First-principles data

compound; case; method; remark; bond dissociation energy at 0 K [eV]
gas-phase dissociation Nb(NtBu)Br2 → Nb(NtBu)Br + Br; -; PBE0-D3(BJ)//ωB97X-D3(BJ); not checked against measurements; 4.27
W + OH dissociation channel of the isolated W(OH) molecule; -; r2SCAN-D4//ωB97X-D3(BJ); "not checked against measurements; includes a large, rough spin-orbit shift; a ground state's spin is unsure"; 4.02
gas-phase dissociation ZnH(OEt) → Zn(OEt) + H; -; CCSD(T)//ωB97X-D3(BJ); not checked against measurements; 3.47
gas-phase dissociation ScCl3(NCMe) → ScCl3 + MeCN; NCMe: acetonitrile; PBE0-D3(BJ)//ωB97X-D3(BJ); not checked against measurements; 1.38
loss of NH2 from InF2(NH2) to give InF2 in the gas phase; -; B2GP-PLYP-D3(BJ)//ωB97X-D3(BJ); not checked against measurements; 2.86
gas-phase dissociation iPr → CH3CH + CH3; parent molecule: isopropyl radical; B2GP-PLYP-D3(BJ)//ωB97X-D3(BJ); "not checked against measurements; a ground state's spin is unsure"; 4.13
the gas-phase dissociation InCl2(OMe) → InCl(OMe) + Cl; -; PBE0-D3(BJ)//ωB97X-D3(BJ); not checked against measurements; 3.61
the gas-phase dissociation SiF4(py) → SiF4 + pyridine; py: pyridine; r2SCAN-D4//ωB97X-D3(BJ); not checked against measurements; 0.43